First-principles data

## baddeleyite-type HfO2, Ta_{Hf}–Ba_{Hf}, charge 0, spin 1/2, about C1 symmetry, nucleus: O with 1 O at 2.04 Å and 4 Hf at 2.13 to 2.77 Å, with the most spin
HSE06 results
remark: this charge is never the stable one
¹⁷O HFC principal value Aii (lowest in magnitude): 2.52 MHz
oxygen-17 hyperfine interaction tensor eigenvalue with the middle absolute value: 4.14 MHz
largest-magnitude principal value of the ¹⁷O hyperfine tensor: -258 MHz
core-polarization contribution to the ¹⁷O isotropic hyperfine coupling constant: 75.0 MHz

## α-Al2O3 (R-3c), Ga on Al's site next to interstitial O, charge -1, spin 1/2, about C1 symmetry, nucleus: O with 4 Al at 1.83 to 1.99 Å, 2.18 Å from the atom with the most spin
HSE06 results
remark: this charge is never the stable one
¹⁷O HFC principal value Aii (lowest in magnitude): -20.0 MHz
oxygen-17 hyperfine interaction tensor eigenvalue with the middle absolute value: -20.1 MHz
largest-magnitude principal value of the ¹⁷O hyperfine tensor: -41.1 MHz
core-polarization contribution to the ¹⁷O isotropic hyperfine coupling constant: 5.22 MHz